First-principles data

Compound  Space group  System  Functional  Result
Al2OSi  I-42d  -  TPSS  theoretical band gap 0.00 eV
CoIrNi6  P4/mmm  -  OFR2  density of states within about 0.2 eV of the Fermi level 1.467 states/eV per atom; spin polarisation near the Fermi level -57.86 %; largest spin moment on one atom 1.888 μB
C2N2Te2  P212121  external pressure of 4 GPa  HSE06+D3  longest distance from C to its first shell of neighbours 1.159 Å; change in volume -20.18 %
Mn2PtPdNi2  P4/mmm  -  r²SCAN+SOC  theoretical band gap 0.00 eV
NiRu3  Imm2  -  vdW-DF3-opt1  volume 12.8 Å³/atom
Co7IrTi8  I4/mmm  external pressure of 4 GPa  DFT-PBEsol  net magnetic moment 0.34 μB/atom
Cs2TlRhCl6  Fm-3m  -  PET-OMAD-S+D3(BJ) (machine-learned potential)  shear modulus (Hill average) 12.46 GPa; Young's modulus (Hill average) 32.50 GPa; elastic constant C11 70.31 GPa; elastic constant C12 6.33 GPa; elastic constant C44 5.81 GPa; Poisson's ratio (Hill average) 0.304
half-Heusler TiPtGe  F-43m  +1.5% uniaxial strain along [110]  DFT (LDA)  volume 17.1 Å³/atom
VW2Se6  P-31m  -  r²SCAN+rVV10  formation energy -0.50 eV/atom
HfSe4Ta  P-3m1  -  r²SCAN+rVV10  density of states within about 0.4 eV of the Fermi level 0.334 states/eV per atom; shear modulus (Hill average) 27.17 GPa; Young's modulus (Hill average) 66.06 GPa; elastic constant C11 132.5 GPa; elastic constant C12 29.78 GPa; elastic constant C13 10.24 GPa
MnO4Ti  P21/c  (001) biaxial strain, ε∥ = +2%, ε⊥ = 0  DFT-HSE06  theoretical smallest direct gap 1.988 eV; largest spin moment on one atom 2.939 μB
Y2CoPdC  P4/mmm  -  DFT (LDA)  density of states within about 0.2 eV of the Fermi level 0.482 states/eV per atom